Computed values

perovskite compound SrTiO3, (111) film clamped to the lattice of SrRuO3, space group R3c, pseudocubic axes a ≤ b ≤ c, single domain at 0 K and fixed strain by PBEsol (remark: the same calculation in r2SCAN+rVV10 missed its lab check; functionals disagree on whether it's polar; seems to include a switch that may be irreversible; the cell is polar, so this may be a frozen ferroelectric's response; omits the quantum motion that keeps real SrTiO3 non-polar) => large-signal out-of-plane permittivity over ±1 MV/cm 344, through-thickness polarization induced by a 1 MV/cm field (polarity with the weaker response) 8.63 μC/cm2, stored energy density at an out-of-plane field of 1 MV/cm in the stiffer direction 3.85 J/cm³
Al-doped rutile TiO2 with 2 Al replacing Ti and 1 O vacancy per 8 formula units, lowest arrangement found, (100) film at 0% biaxial strain, space group Cm, the ideal rutile cell's axes, single domain at 0 K and fixed strain by r2SCAN+rVV10 with PBEsol's Born charges and ε∞ (remark: this method missed its lab check; undoped rutile TiO2 comes out much too soft) => large-signal out-of-plane permittivity over ±1 MV/cm 29.5, through-thickness polarization induced by a 1 MV/cm field (polarity with the weaker response) 2.45 μC/cm2, stored energy density at an out-of-plane field of 1 MV/cm in the stiffer direction 1.21 J/cm³
perovskite superlattice with SrTiO3 and CaZrO3 layered parallel to the (111) plane, 3 and 1 cation planes in turn, stress-free, space group R3, pseudocubic axes a ≤ b ≤ c, single domain at 0 K and fixed strain by LDA (remark: the same calculation in r2SCAN+rVV10 missed its lab check; the cell is polar, so this may be a frozen ferroelectric's response; omits the quantum motion that keeps real SrTiO3 non-polar) => dielectric constant κ normal to the layers, averaged over the field range ±1 MV/cm 63.4, polarization induced by 1 MV/cm (normal to the layers, in the stiffer sense) 4.84 μC/cm², energy density stored at 1 MV/cm (normal to the layers, in the stiffer sense) 2.33 J/cm³, polarization induced by 1 MV/cm (normal to the layers, in the softer sense) 6.20 μC/cm², energy density stored at 1 MV/cm (normal to the layers, in the softer sense) 3.28 J/cm³
rutile TiO2 with 4 Al_Ti and 2 V_O per 12-f.u. cell, lowest arrangement found, stress-free, space group Pmma, the ideal rutile cell's axes a ≤ b, single domain at 0 K and fixed strain by PBEsol (remark: the same calculation in r2SCAN+rVV10 missed its lab check; undoped rutile TiO2 comes out much too soft) => large-signal permittivity along c over ±1 MV/cm 44.8, induced polarization along c at 1 MV/cm 3.87 μC/cm2, stored energy density U under an electric field of 1 MV/cm along c 1.92 J/cm³
defective SrTiO3 (perovskite, 8 f.u. cell, 1 Ti vacancy + 2 O vacancies), lowest arrangement found, stress-free, space group P1, pseudocubic axes a ≤ b ≤ c, single domain at 0 K and fixed strain by r2SCAN+rVV10 with PBEsol's Born charges and ε∞ (remark: this method missed its lab check; the cell is polar, so this may be a frozen ferroelectric's response; omits the quantum motion that keeps real SrTiO3 non-polar) => a-axis relative permittivity between −1 and +1 MV/cm 88.1, a-axis polarisation induced by a field of 1 MV/cm in the less polarisable sense 7.60 μC/cm2, Wst (1 MV/cm, E ∥ a, stiffer sense) 3.62 J/cm³, change in a-axis polarization from 0 to 1 MV/cm for the field polarity with the larger response 7.82 μC/cm2, energy storage density at 1 MV/cm along the a axis, in the softer sense 3.71 J/cm³
anatase-phase TiO2 with 1 Ba substituted for Ti and 1 O atom removed in a cell of 16 formula units, lowest arrangement found, stress-free, space group P1, the ideal anatase cell's axes a ≤ b, single domain at 0 K and fixed strain by r2SCAN+rVV10 with PBEsol's Born charges and ε∞ (remark: this method missed its lab check; the anatase cell is partly reconstructed; functionals disagree on whether it's polar; seems to include a switch that may be irreversible; the cell is polar, so this may be a frozen ferroelectric's response) => a-axis relative permittivity between −1 and +1 MV/cm 79.2, a-axis polarisation induced by a field of 1 MV/cm in the less polarisable sense 4.79 μC/cm2, Wst (1 MV/cm, E ∥ a, stiffer sense) 2.24 J/cm³, change in a-axis polarization from 0 to 1 MV/cm for the field polarity with the larger response 9.06 μC/cm2, energy storage density at 1 MV/cm along the a axis, in the softer sense 2.50 J/cm³
anatase TiO2, (001) film at +1% biaxial strain, space group I41/amd, the ideal anatase cell's axes a ≤ b, single domain at 0 K and fixed strain by r2SCAN+rVV10 with PBEsol's Born charges and ε∞ (remark: this method missed its lab check) => large-signal out-of-plane permittivity over ±1 MV/cm 27.4, through-thickness polarization induced by a 1 MV/cm field 2.34 μC/cm2, stored energy density at an out-of-plane field of 1 MV/cm 1.17 J/cm³
anatase TiO2 supercell of 8 formula units with 1 Ba and 2 Ta substituting for Ti, lowest arrangement found, stress-free, space group P2, the ideal anatase cell's axes a ≤ b, single domain at 0 K and fixed strain by PBEsol (remark: the same calculation in r2SCAN+rVV10 missed its lab check) => relative permittivity εr in the b direction from the D–E chord between ±1 MV/cm 39.3, induced polarisation along the b axis at 1 MV/cm, in the stiffer sense 2.99 μC/cm2, stored energy density U under an electric field of 1 MV/cm in the less polarizable sense along b 1.45 J/cm³, induced polarisation along the b axis at 1 MV/cm (softer polarity) 3.80 μC/cm2, Wst (1 MV/cm, E ∥ b, softer sense) 1.98 J/cm³
rocksalt MgO/BeO (111) superlattice, 4 and 2 cation planes in turn, stress-free, space group P1, pseudocubic axes a ≤ b ≤ c, single domain at 0 K and fixed strain by r2SCAN+rVV10 with PBEsol's Born charges and ε∞ (remark: not checked against measurements; the rock-salt cell is partly reconstructed; functionals give different space groups; r2SCAN+rVV10 misses the rise in permittivity seen in real (Be,Mg)O films) => dielectric constant κ normal to the layers, averaged over the field range ±1 MV/cm 9.66, polarization induced by 1 MV/cm (normal to the layers, in the stiffer sense) 0.76 μC/cm², energy density stored at 1 MV/cm (normal to the layers, in the stiffer sense) 0.38 J/cm³, polarization induced by 1 MV/cm (normal to the layers, in the softer sense) 0.77 μC/cm², energy density stored at 1 MV/cm (normal to the layers, in the softer sense) 0.38 J/cm³
a (100) superlattice of rutile TiO2 and HfO2, 1 and 3 cation planes in turn, stress-free, space group P2, the ideal rutile cell's axes, single domain at 0 K and fixed strain by r2SCAN+rVV10 with PBEsol's Born charges and ε∞ (remark: this method missed its lab check; undoped rutile TiO2 comes out much too soft) => dielectric constant κ normal to the layers, averaged over the field range ±1 MV/cm 27.9, P(1 MV/cm) − P(0) normal to the layers 2.38 μC/cm2, volumetric energy density on charging to 1 MV cm⁻¹ perpendicular to the layer planes 1.19 J/cm³
TiO2 in the rutile structure with Al on 1 of the Ti sites and F on 1 of the O sites in 8 formula units, lowest arrangement found, (110) film at +2% biaxial strain, space group P1, the ideal rutile cell's axes a ≤ b, single domain at 0 K and fixed strain by LDA (remark: the same calculation in r2SCAN+rVV10 missed its lab check; the cell is polar, so this may be a frozen ferroelectric's response; undoped rutile TiO2 comes out much too soft) => large-signal out-of-plane permittivity over ±1 MV/cm 71.5, through-thickness polarization induced by a 1 MV/cm field (polarity with the weaker response) 5.60 μC/cm2, stored energy density at an out-of-plane field of 1 MV/cm in the stiffer direction 2.69 J/cm³
rutile TiO2/HfO2 (001) superlattice, 2 and 2 cation planes in turn, stress-free, space group I-4, the ideal rutile cell's axes a ≤ b, single domain at 0 K and fixed strain by r2SCAN+rVV10 with PBEsol's Born charges and ε∞ (remark: this method missed its lab check; functionals give different space groups; undoped rutile TiO2 comes out much too soft) => dielectric constant κ normal to the layers, averaged over the field range ±1 MV/cm 54.0, P(1 MV/cm) − P(0) normal to the layers 4.70 μC/cm2, volumetric energy density on charging to 1 MV cm⁻¹ perpendicular to the layer planes 2.35 J/cm³
perovskite CaTiO3 with 2 Y for Ti and 1 O vacancy in 8 formula units, lowest arrangement found, stress-free, space group P1, pseudocubic axes a ≤ b ≤ c, single domain at 0 K and fixed strain by r2SCAN+rVV10 with PBEsol's Born charges and ε∞ (remark: this method missed its lab check; the cell is polar, so this may be a frozen ferroelectric's response; r2SCAN+rVV10 overestimates undoped CaTiO3's permittivity) => a-axis relative permittivity between −1 and +1 MV/cm 49.7, a-axis polarisation induced by a field of 1 MV/cm in the less polarisable sense 4.24 μC/cm2, Wst (1 MV/cm, E ∥ a, stiffer sense) 2.22 J/cm³, change in a-axis polarization from 0 to 1 MV/cm for the field polarity with the larger response 4.39 μC/cm2, energy storage density at 1 MV/cm along the a axis, in the softer sense 2.33 J/cm³
anatase TiO2 supercell of 8 formula units with 4 Ti replaced by Y and 2 O vacancies, lowest arrangement found, stress-free, space group C2/c, the ideal anatase cell's axes a ≤ b, single domain at 0 K and fixed strain by PBEsol (remark: the same calculation in r2SCAN+rVV10 missed its lab check; the anatase cell is probably only metastable; the anatase cell is partly reconstructed) => relative permittivity εr in the b direction from the D–E chord between ±1 MV/cm 18.9, induced dipole moment per unit volume along b in a 1 MV/cm field 1.59 μC/cm2, stored energy density U under an electric field of 1 MV/cm along b 0.80 J/cm³
anatase TiO2 with 2 In for Ti and 1 O vacancy in 24 formula units, lowest arrangement found, stress-free, space group Pmm2, the ideal anatase cell's axes a ≤ b, single domain at 0 K and fixed strain by PBEsol (remark: the same calculation in r2SCAN+rVV10 missed its lab check; the cell is polar, so this may be a frozen ferroelectric's response) => a-axis relative permittivity between −1 and +1 MV/cm 71.3, field-induced polarization along a at 1 MV/cm 6.22 μC/cm2, ESD at 1 MV/cm along a 2.79 J/cm³
Y/Al co-doped CaTiO3 perovskite (3 Y replacing Ca and 3 Al replacing Ti per 8 f.u.), one quasi-random cell, stress-free, space group P1, pseudocubic axes a ≤ b ≤ c, single domain at 0 K and fixed strain by r2SCAN+rVV10 with PBEsol's Born charges and ε∞ (remark: this method missed its lab check; the perovskite cell's tilts and polarity may come from its cation order; the cell is polar, so this may be a frozen ferroelectric's response; r2SCAN+rVV10 overestimates undoped CaTiO3's permittivity) => relative permittivity εr in the b direction from the D–E chord between ±1 MV/cm 62.5, induced polarisation along the b axis at 1 MV/cm, in the stiffer sense 4.96 μC/cm2, stored energy density U under an electric field of 1 MV/cm in the less polarizable sense along b 2.36 J/cm³, induced polarisation along the b axis at 1 MV/cm (softer polarity) 5.93 μC/cm2, Wst (1 MV/cm, E ∥ b, softer sense) 2.93 J/cm³
Ruddlesden–Popper (RP) compound Ba3Ti2O7, (001) film at 0% biaxial strain, space group Fmm2, the ideal Ruddlesden-Popper cell's axes a ≤ b, single domain at 0 K and fixed strain by PBEsol (remark: the same calculation in r2SCAN+rVV10 missed its lab check; functionals disagree on how polar it is; the cell is polar, so this may be a frozen ferroelectric's response) => large-signal out-of-plane permittivity over ±1 MV/cm 28.7, through-thickness polarization induced by a 1 MV/cm field 2.45 μC/cm2, stored energy density at an out-of-plane field of 1 MV/cm 1.23 J/cm³
B1 MgO with 2 substitutional Be on the Mg sublattice per 16-formula-unit supercell, one quasi-random cell, (111) film at -2% biaxial strain, space group P1, pseudocubic axes a ≤ b ≤ c, single domain at 0 K and fixed strain by LDA (remark: not checked against measurements; r2SCAN+rVV10 misses the rise in permittivity seen in real (Be,Mg)O films) => large-signal out-of-plane permittivity over ±1 MV/cm 9.55, through-thickness polarization induced by a 1 MV/cm field 0.76 μC/cm2, stored energy density at an out-of-plane field of 1 MV/cm 0.38 J/cm³
Al-doped rutile TiO2 with 1 Al replacing Ti and 1 interstitial Li per 8 formula units, lowest arrangement found, stress-free, space group P1, the ideal rutile cell's axes a ≤ b, single domain at 0 K and fixed strain by r2SCAN+rVV10 with PBEsol's Born charges and ε∞ (remark: this method missed its lab check; the cell is polar, so this may be a frozen ferroelectric's response; undoped rutile TiO2 comes out much too soft) => large-signal permittivity along c over ±1 MV/cm 100, P(1 MV/cm) − P(0) along c in the stiffer sense 8.42 μC/cm2, stored energy density U for a 1 MV/cm field in the less polarizable sense of the c axis 4.10 J/cm³, field-induced polarization at 1 MV/cm along c (softer field polarity) 9.10 μC/cm2, electrostatic energy density stored under a field of 1 MV/cm applied in the softer sense of the c axis 4.58 J/cm³
Ruddlesden–Popper (RP) compound Sr2TiO4, (001) film at -0.5% biaxial strain, space group I4/mmm, the ideal Ruddlesden-Popper cell's axes a ≤ b, single domain at 0 K and fixed strain by PBEsol (remark: the same calculation in r2SCAN+rVV10 missed its lab check) => large-signal out-of-plane permittivity over ±1 MV/cm 20.5, through-thickness polarization induced by a 1 MV/cm field 1.73 μC/cm2, stored energy density at an out-of-plane field of 1 MV/cm 0.87 J/cm³
Zr-doped rutile TiO2 (1 Zr replacing Ti in 8 formula units), (101) film clamped to the lattice of SnO2, space group P1, the ideal rutile cell's axes, single domain at 0 K and fixed strain by r2SCAN+rVV10 with PBEsol's Born charges and ε∞ (remark: this method missed its lab check; for one orientation of the dopants; the cell is polar, so this may be a frozen ferroelectric's response; undoped rutile TiO2 comes out much too soft) => large-signal out-of-plane permittivity over ±1 MV/cm 142, through-thickness polarization induced by a 1 MV/cm field (polarity with the weaker response) 12.40 μC/cm2, stored energy density at an out-of-plane field of 1 MV/cm in the stiffer direction 6.10 J/cm³
anatase TiO2 supercell of 16 formula units with 1 Ca and 2 Ta substituting for Ti, lowest arrangement found, stress-free, space group P1, the ideal anatase cell's axes a ≤ b, single domain at 0 K and fixed strain by r2SCAN+rVV10 with PBEsol's Born charges and ε∞ (remark: this method missed its lab check; seems to include a switch that may be irreversible; the cell is polar, so this may be a frozen ferroelectric's response) => relative permittivity εr in the b direction from the D–E chord between ±1 MV/cm 82.3, induced polarisation along the b axis at 1 MV/cm, in the stiffer sense 4.96 μC/cm2, stored energy density U under an electric field of 1 MV/cm in the less polarizable sense along b 2.45 J/cm³, induced polarisation along the b axis at 1 MV/cm (softer polarity) 9.43 μC/cm2, Wst (1 MV/cm, E ∥ b, softer sense) 2.93 J/cm³
rutile TiO2 with 1 Ge for Ti in 8 formula units, stress-free, space group C2/m, the ideal rutile cell's axes a ≤ b, single domain at 0 K and fixed strain by r2SCAN+rVV10 with PBEsol's Born charges and ε∞ (remark: this method missed its lab check; undoped rutile TiO2 comes out much too soft) => large-signal permittivity along c over ±1 MV/cm 142, induced polarization along c at 1 MV/cm 12.50 μC/cm2, stored energy density U under an electric field of 1 MV/cm along c 5.98 J/cm³
Hf-doped rutile TiO2 (1 Hf replacing Ti in 8 formula units), (101) film clamped to the lattice of SnO2, space group P1, the ideal rutile cell's axes, single domain at 0 K and fixed strain by r2SCAN+rVV10 with PBEsol's Born charges and ε∞ (remark: this method missed its lab check; for one orientation of the dopants; the cell is polar, so this may be a frozen ferroelectric's response; undoped rutile TiO2 comes out much too soft) => large-signal out-of-plane permittivity over ±1 MV/cm 138, through-thickness polarization induced by a 1 MV/cm field (polarity with the weaker response) 11.75 μC/cm2, stored energy density at an out-of-plane field of 1 MV/cm in the stiffer direction 5.72 J/cm³
perovskite compound CaZrO3, (110) film at 0% biaxial strain, space group P-1, pseudocubic axes a ≤ b, single domain at 0 K and fixed strain by r2SCAN+rVV10 with PBEsol's Born charges and ε∞ (remark: not checked against measurements) => large-signal out-of-plane permittivity over ±1 MV/cm 44.1, through-thickness polarization induced by a 1 MV/cm field 3.81 μC/cm2, stored energy density at an out-of-plane field of 1 MV/cm 1.90 J/cm³
rutile TiO2 with 4 Ga for Ti and 4 Sb for Ti in 8 formula units, lowest arrangement found, stress-free, space group P-421m, the ideal rutile cell's axes a ≤ b, single domain at 0 K and fixed strain by PBEsol (remark: the same calculation in r2SCAN+rVV10 missed its lab check; the gap is narrow, which makes responses unsure; undoped rutile TiO2 comes out much too soft) => relative permittivity εr in the b direction from the D–E chord between ±1 MV/cm 14.5, induced dipole moment per unit volume along b in a 1 MV/cm field 1.19 μC/cm2, stored energy density U under an electric field of 1 MV/cm along b 0.60 J/cm³
perovskite SrTiO3:Ba (1 Ba_Sr per 4 f.u.), (110) film at -2% biaxial strain, space group Pmm2, pseudocubic axes a ≤ b, single domain at 0 K and fixed strain by LDA (remark: the same calculation in r2SCAN+rVV10 missed its lab check; functionals disagree on how polar it is; for one orientation of the dopants; seems to include a switch that may be irreversible; the cell is polar, so this may be a frozen ferroelectric's response; omits the quantum motion that keeps real SrTiO3 non-polar) => large-signal out-of-plane permittivity over ±1 MV/cm 271, through-thickness polarization induced by a 1 MV/cm field (polarity with the weaker response) 13.55 μC/cm2, stored energy density at an out-of-plane field of 1 MV/cm in the stiffer direction 5.28 J/cm³
rutile TiO2 with 2 Y for Ti and 1 O vacancy in 8 formula units, lowest arrangement found, (101) film clamped to the lattice of RuO2, space group P1, the ideal rutile cell's axes, single domain at 0 K and fixed strain by LDA (remark: the same calculation in r2SCAN+rVV10 missed its lab check; the rutile cell is partly reconstructed; the cell is polar, so this may be a frozen ferroelectric's response; undoped rutile TiO2 comes out much too soft) => large-signal out-of-plane permittivity over ±1 MV/cm 44.1, through-thickness polarization induced by a 1 MV/cm field (polarity with the weaker response) 3.78 μC/cm2, stored energy density at an out-of-plane field of 1 MV/cm in the stiffer direction 1.88 J/cm³
perovskite compound CaTiO3, (110) film at 0% biaxial strain, space group P-1, pseudocubic axes a ≤ b, single domain at 0 K and fixed strain by PBEsol (remark: the same calculation in r2SCAN+rVV10 missed its lab check; r2SCAN+rVV10 overestimates undoped CaTiO3's permittivity) => large-signal out-of-plane permittivity over ±1 MV/cm 223, through-thickness polarization induced by a 1 MV/cm field 19.65 μC/cm2, stored energy density at an out-of-plane field of 1 MV/cm 6.36 J/cm³
a (111) superlattice of perovskite SrTiO3 and SrZrO3, 1 and 3 cation planes in turn, stress-free, space group P21/c, pseudocubic axes a ≤ b ≤ c, single domain at 0 K and fixed strain by LDA (remark: not checked against measurements; omits the quantum motion that keeps real SrTiO3 non-polar) => dielectric constant κ normal to the layers, averaged over the field range ±1 MV/cm 44.3, P(1 MV/cm) − P(0) normal to the layers 3.83 μC/cm2, volumetric energy density on charging to 1 MV cm⁻¹ perpendicular to the layer planes 1.92 J/cm³
perovskite BaZrO3 with 4 Ca for Ba in 8 formula units, one quasi-random cell, stress-free, space group Pm, pseudocubic axes a ≤ b ≤ c, single domain at 0 K and fixed strain by LDA (remark: not checked against measurements; the perovskite cell's tilts and polarity may come from its cation order; the cell is polar, so this may be a frozen ferroelectric's response) => relative permittivity εr in the b direction from the D–E chord between ±1 MV/cm 44.7, induced polarisation along the b axis at 1 MV/cm, in the stiffer sense 3.78 μC/cm2, stored energy density U under an electric field of 1 MV/cm in the less polarizable sense along b 1.90 J/cm³, induced polarisation along the b axis at 1 MV/cm (softer polarity) 3.95 μC/cm2, Wst (1 MV/cm, E ∥ b, softer sense) 2.01 J/cm³
B1 MgO with 4 substitutional Be on the Mg sublattice per 16-formula-unit supercell, one quasi-random cell, (111) film at +1% biaxial strain, space group P1, pseudocubic axes a ≤ b ≤ c, single domain at 0 K and fixed strain by LDA (remark: not checked against measurements; for one orientation of the dopants; r2SCAN+rVV10 misses the rise in permittivity seen in real (Be,Mg)O films) => large-signal out-of-plane permittivity over ±1 MV/cm 9.32, through-thickness polarization induced by a 1 MV/cm field 0.74 μC/cm2, stored energy density at an out-of-plane field of 1 MV/cm 0.37 J/cm³